DFT results

Task: estimate the GGA-PBEsol result for an arsenic-for-selenium substitution (AsSe) in ordered SnS₁.₅Se₀.₅ in Ima2 (on 1 of 4 sublattice sites) (remark: doubtful).
Answer: net magnetic moment of the simulation cell (spin only) 0.332 μ_B and max. atomic spin moment ms 0.083 μ_B

Q: What does PBE+D4 give for Ga₂Al₄Tl₆S₃Se₉ in Cm (remark: doubtful: it includes the strain energy of another functional's geometry)?
A: The mixing enthalpy with respect to P3m1 Tl₂Ga₂SSe₃ and P3m1 Tl₂Al₂SSe₃ is -5.419 meV per atom.

Q: What does GGA-PBEsol give for an aluminum-for-mercury substitution (AlHg) (next to 3 Se and 1 Te) in ordered HgSe₀.₅Te₀.₅ in P3m1 (on 1 of 18 sublattice sites)?
A: The ΔE_sub is -0.64 eV.

Q: What does PW91 give for the (100) Cu₂MgO₃ surface in Pmmn (d_slab = 4.1 Å)?
A: The vacuum work function is 4.96 eV.

Q: What does GGA-PBE give for the (111) CaF2-type nickel disilicide surface (d_slab = 15.7 Å)?
A: The mean nearest-neighbour distance is 2.344 Å, the distance between the top and bottom atomic planes of the slab is 13.95 Å and the shortest interatomic contact is 2.325 Å.

Q: What does PW91 give for a neutral Li vacancy in Li2MgPb in Fm-3m (32-atom cell) (remark: doubtful)?
A: The density of states within about 0.4 eV of the Fermi energy is 0.253 states/eV per atom.

Q: What does LDA give for rutile-type iridium oxide?
A: The density of states within about 0.4 eV of the Fermi energy is 0.467 states/eV per atom.

Q: What does LDA give for a neutral germanium vacancy (VGe) (next to 4 Ge) in SnGe₄C in P3m1 (24-atom simulation cell, with respect to the elemental phases)?
A: The defect formation enthalpy ΔHf is 0.18 eV.

Q: What does GGA-PBE give for a zirconium-for-hafnium substitution (ZrHf) in AuHf₂ in I4/mmm (doped at 1 in 18, biaxially strained by -0.75% in the (001) plane)?
A: The density of states within about 0.4 eV of the Fermi energy is 0.476 states/eV per atom.

Q: What does GGA-PBEsol give for a neutral silicon vacancy (VSi) in MnLaSi in P4/nmm (24-atom simulation cell, with respect to the elemental phases)?
A: The defect formation enthalpy ΔHf is 3.54 eV.

Q: What does LDA give for a neutral O interstitial in MgZnO2 in R3m (28-atom cell, from the pure elements) (remark: doubtful: it includes the strain energy of another functional's geometry)?
A: The defect formation enthalpy ΔHf is 0.89 eV.

Task: estimate the vdW-DF-C09 result for the (112̄0) cadmium tin phosphide surface in R3m (d_slab = 6.2 Å) (remark: doubtful).
Answer: density of states within about 0.2 eV of the Fermi energy 0.228 states/eV per atom